First-principles data

amorphous HfO₂ surface at a coverage of 6.7 OH per nm², surface Hf atom (bonded to 6 O, and to Cl of the adsorbate; 1.3 Å below the adsorbate-free surface's top heavy atom) beside reacted Si(nPr)Cl3 (split into C3H7Cl2Si (on O) and Cl (on Hf)), coverage 0.84 per nm²
functional: PBEsol ΔSCF on r²SCAN+rVV10 geometries
remark: its lab check passed, but had no case like this; one small patch, and a learned potential made the glass; its calibration, in a metal, may not carry over; other products may be lower; less sure for a transition metal in a compound
Hf 4f7/2 core-electron binding energy (CEBE) from the adsorbate-free substrate's vacuum level on a scale anchored to one measured line: 21.03 eV